Relaxed structures from a DFT study of the gas-phase protolysis Ni(acac)2 + HCOOH → Ni(HCOO)(acac) + Hacac; Hacac: acetylacetone (enol), acac: acetylacetonate

They can include metastable forms and fragments. Learned potentials proposed many of the starting structures.

A free molecule (6 C, 8 H, 1 Ni and 4 O atoms, triplet), relaxed in ωB97X-D3(BJ):
19
pbc="F F F"
Ni -0.42 1.133 1.407
C 2.491 -1.728 0.498
H 3.379 -1.147 0.792
H 2.716 -2.31 -0.405
H 2.259 -2.411 1.329
C 1.331 -0.785 0.305
O 1.037 -0.075 1.328
C 0.669 -0.733 -0.93
H 1.02 -1.398 -1.719
C -0.391 0.145 -1.242
C -0.98 0.134 -2.631
H -0.898 1.144 -3.06
H -2.052 -0.104 -2.559
H -0.487 -0.589 -3.293
O -0.915 0.982 -0.441
O -2.02 0.704 2.596
C -2.22 1.948 2.675
H -3.089 2.333 3.243
O -1.43 2.756 2.108

A free molecule (6 C, 8 H, 1 Ni and 4 O atoms, singlet), relaxed in ωB97X-D3(BJ):
19
pbc="F F F"
Ni -0.694 -0.136 1.6
C -0.722 2.225 -1.799
H -0.201 2.168 -2.763
H -1.81 2.21 -1.966
H -0.481 3.178 -1.304
C -0.353 1.088 -0.88
O -0.932 1.11 0.256
C 0.563 0.11 -1.297
H 0.995 0.194 -2.293
C 0.948 -0.972 -0.49
C 1.937 -1.987 -1.003
H 2.28 -1.761 -2.02
H 2.801 -2.02 -0.321
H 1.47 -2.984 -0.984
O 0.521 -1.19 0.692
O -1.915 0.645 2.922
C -1.599 -0.312 3.686
H -2.039 -0.398 4.698
O -0.77 -1.169 3.266

The reactants' complex (11 C, 16 H, 1 Ni and 6 O atoms, triplet), relaxed in ωB97X-D3(BJ):
34
pbc="F F F"
Ni 0.258 0.867 -0.121
C -3.564 2.659 -0.071
H -4.494 2.398 0.451
H -3.253 3.675 0.217
H -3.742 2.667 -1.157
C -2.434 1.699 0.23
O -1.339 1.961 -0.346
C -2.675 0.615 1.104
H -3.68 0.527 1.517
C -1.736 -0.359 1.49
C -2.17 -1.456 2.439
H -1.526 -1.431 3.331
H -2.014 -2.43 1.951
H -3.221 -1.364 2.743
O -0.522 -0.425 1.12
C 0.096 -1.679 -3.564
H -0.041 -0.925 -4.354
H 0.742 -2.486 -3.935
H -0.899 -2.083 -3.323
C 0.653 -0.998 -2.334
O -0.043 -0.064 -1.863
C 1.901 -1.446 -1.811
H 2.382 -2.288 -2.308
C 2.57 -0.863 -0.743
C 3.907 -1.399 -0.297
H 3.831 -1.725 0.753
H 4.246 -2.242 -0.912
H 4.655 -0.592 -0.34
O 2.137 0.152 -0.074
O 0.848 2.22 1.476
C 1.798 2.098 2.237
H 1.889 2.735 3.137
O 2.788 1.259 2.11
H 2.65 0.723 1.247

The reactants' complex (11 C, 16 H, 1 Ni and 6 O atoms, triplet), relaxed in ωB97X-V:
34
pbc="F F F"
Ni 0.27 0.878 -0.102
C -3.561 2.654 -0.088
H -4.499 2.391 0.422
H -3.256 3.671 0.203
H -3.725 2.661 -1.177
C -2.433 1.697 0.229
O -1.329 1.963 -0.331
C -2.681 0.609 1.097
H -3.691 0.513 1.499
C -1.738 -0.359 1.49
C -2.168 -1.463 2.432
H -1.529 -1.436 3.33
H -1.999 -2.435 1.943
H -3.223 -1.381 2.731
O -0.518 -0.412 1.131
C 0.079 -1.66 -3.548
H -0.065 -0.898 -4.331
H 0.718 -2.466 -3.933
H -0.916 -2.063 -3.301
C 0.649 -0.991 -2.318
O -0.038 -0.056 -1.834
C 1.9 -1.446 -1.806
H 2.379 -2.287 -2.311
C 2.571 -0.87 -0.735
C 3.909 -1.407 -0.292
H 3.837 -1.737 0.757
H 4.25 -2.248 -0.912
H 4.658 -0.598 -0.333
O 2.136 0.141 -0.059
O 0.855 2.203 1.457
C 1.806 2.1 2.222
H 1.891 2.753 3.111
O 2.799 1.265 2.106
H 2.662 0.715 1.25

The reactants' complex (11 C, 16 H, 1 Ni and 6 O atoms, triplet), relaxed in ωB97X-D3(BJ):
34
pbc="F F F"
Ni 0.629 0.317 0.597
C -2.934 2.561 1.454
H -3.962 2.279 1.714
H -2.556 3.287 2.191
H -2.933 3.058 0.471
C -2.007 1.372 1.404
O -0.775 1.65 1.137
C -2.49 0.095 1.65
H -3.55 -0.006 1.885
C -1.698 -1.09 1.661
C -2.357 -2.399 2.032
H -1.798 -2.856 2.862
H -2.284 -3.084 1.174
H -3.411 -2.282 2.317
O -0.474 -1.151 1.387
C 3.805 -2.252 -0.468
H 3.635 -3.025 0.297
H 4.081 -2.73 -1.417
H 4.639 -1.624 -0.117
C 2.564 -1.395 -0.581
O 2.204 -0.826 0.49
C 1.917 -1.295 -1.833
H 2.354 -1.853 -2.662
C 0.764 -0.538 -2.11
C 0.206 -0.545 -3.516
H 0.172 0.489 -3.892
H 0.795 -1.165 -4.205
H -0.831 -0.915 -3.486
O 0.114 0.177 -1.283
O 1.945 2.01 0.238
C 1.62 3.175 0.053
H 2.354 3.916 -0.316
O 0.439 3.689 0.254
H -0.177 2.956 0.616

The reactants' complex (11 C, 16 H, 1 Ni and 6 O atoms, triplet), relaxed in ωB97X-V:
34
pbc="F F F"
Ni 0.636 0.337 0.592
C -2.939 2.565 1.454
H -3.966 2.283 1.724
H -2.556 3.292 2.188
H -2.948 3.062 0.47
C -2.012 1.377 1.398
O -0.783 1.656 1.119
C -2.49 0.097 1.65
H -3.548 -0.01 1.894
C -1.689 -1.083 1.65
C -2.332 -2.4 2.02
H -1.761 -2.855 2.845
H -2.256 -3.082 1.158
H -3.386 -2.296 2.312
O -0.465 -1.131 1.365
C 3.796 -2.26 -0.454
H 3.617 -3.025 0.32
H 4.072 -2.751 -1.397
H 4.634 -1.635 -0.106
C 2.561 -1.396 -0.58
O 2.203 -0.81 0.484
C 1.915 -1.303 -1.834
H 2.346 -1.874 -2.659
C 0.767 -0.537 -2.112
C 0.2 -0.547 -3.516
H 0.171 0.487 -3.897
H 0.781 -1.176 -4.205
H -0.84 -0.908 -3.477
O 0.129 0.19 -1.286
O 1.921 1.999 0.249
C 1.613 3.17 0.064
H 2.362 3.902 -0.294
O 0.437 3.697 0.255
H -0.19 2.965 0.61
